HgBe7Te8 (C2), interstitial H | r²SCAN, against HSE06's band edges | depth of the donor charge transition level from the CBM: 1.58 eV | min(ET − EV, EC − ET) for the deepest defect level: 0.82 eV | EA − EV: 0.82 eV | H⁺ interstitial formation energy at the valence band edge: 1.23 eV
2H-AlP, H at an interstitial site | r²SCAN+rVV10, against HSE06's band edges | depth of the donor charge transition level from the CBM: 1.40 eV | EA − EV: 1.27 eV | min(ET − EV, EC − ET) for the deepest defect level: 1.27 eV | H⁺ interstitial formation energy at the valence band edge: 0.94 eV
Be2B2O5 (P21), interstitial Cu | r²SCAN, against HSE06's band edges | depth of the donor charge transition level from the CBM: 2.85 eV | EA − EV: 7.17 eV | min(ET − EV, EC − ET) for the deepest defect level: 2.85 eV
B3Se2S (P-3m1, trigonal), H at an interstitial site | r²SCAN+rVV10, against HSE06's band edges | depth of the donor charge transition level from the CBM: 1.43 eV | EA − EV: 1.05 eV | min(ET − EV, EC − ET) for the deepest defect level: 1.05 eV | H⁺ interstitial formation energy at the valence band edge: 1.54 eV
calcium-ferrite-type Ga2CaO4 (Pnma, orthorhombic), Ag at an interstitial site | r²SCAN, against HSE06's band edges | depth of the donor charge transition level from the CBM: 0.50 eV | min(ET − EV, EC − ET) for the deepest defect level: 1.47 eV | EA − EV: 4.58 eV